{"formula": "reaction Al(CH3CH(CH2)CH3)I* → Al(CH3CH(CH2)CH3)* + I* on Al-terminated θ-CuAl2(001)", "xc": "rev-vdW-DF2", "Al-I distance in the transition state (breaking bond) [Å]": 3.60, "magnitude of the transition state's imaginary frequency (rigid slab) [cm-1]": 18, "zero-point correction to the forward barrier [eV]": -0.02}
{"formula": "cleavage of iodine from surface-bound AlClI3, with AlClI2 and I both staying adsorbed, on Al3Ti(110) terminated by aluminum", "xc": "rev-vdW-DF2", "remark": "further bonds break past the saddle", "Al-I distance in the transition state (breaking bond) [Å]": 3.60, "magnitude of the transition state's imaginary frequency (rigid slab) [cm-1]": 16, "net Bader charge on the adsorbate in the transition state [e]": -1.75, "zero-point correction to the forward barrier [eV]": 0.00}